Formula	Symmetry	System	Theory	Result
ordered Hf$_{1.5}$Zr$_{1.5}$O	P321, trigonal	-	SCAN	density of states within about 0.4 eV of the Fermi level 0.567 states/eV per atom
BeNi	P4/mmm, tetragonal	neutral interstitial hydrogen atom, under -0.8% of biaxial strain in the (001) plane, 32-atom cell	PBEsol	density of states within about 0.4 eV of the Fermi level 0.388 states/eV per atom
bcc elemental iron	Im$\bar{3}$m, cubic	lithium at a substitutional site, 3.12% Li	PBEsol	density of states within about 0.4 eV of the Fermi level 0.964 states/eV per atom; spin polarisation near the Fermi level 26.06 %; net spin moment of the cell 66.47 μB; largest spin moment on one atom 2.215 μB
Sr$_{2}$ZrRuO$_{6}$	I4/m, tetragonal	-	PBEsol	density of states within about 0.4 eV of the Fermi level 0.294 states/eV per atom; spin polarisation near the Fermi level -60.68 %; largest spin moment on one atom 1.057 μB
RuC$_{2}$	Pmmn, orthorhombic	-	PBEsol	density of states within about 0.4 eV of the Fermi level 0.520 states/eV per atom
BaAl$_{4}$	I4/mmm, tetragonal	silicon incorporated on the aluminum sublattice (5-fold site), 1 in 20	r²SCAN	density of states within about 0.4 eV of the Fermi level 0.284 states/eV per atom
Ti2WMoSi4	Pmm2	Sb substituting for Si (next to 2 Mo, 6 Si, 3 Ti and 1 W), 12.5% Sb	PBE	density of states within about 0.4 eV of the Fermi level 0.550 states/eV per atom
Co$_{2}$NiSi$_{6}$	P$\bar{3}$m1, trigonal	indium incorporated on the silicon sublattice (next to 1 Co and 3 Ni), 4.17% In	PBE	density of states within about 0.4 eV of the Fermi level 0.267 states/eV per atom